First-principles data

- N vacancy near the interface of a Si3N4 layer on the polar faces of Al0.25Ga0.75N, 1.5 Å into the amorphous Si3N4 from interface 1, the metal face, (0001), of Al0.25Ga0.75N against Si3N4, total charge +1, reaction: the N vacancy + H2 → 2 H on its cations: HSE06 + transition-state theory with a kT/h prefactor (remark: one path at one site in one model; the bonds that change differ from those named; not checked against measurements) log10 of the zero-point-corrected forward rate per second (at 125 °C) 5.3, log10 of the zero-point-corrected forward rate per second (at 400 °C) 8.7, log10 of the zero-point-corrected reverse rate per second (at 125 °C) 1.2, log10 of the zero-point-corrected reverse rate per second (at 400 °C) 6.2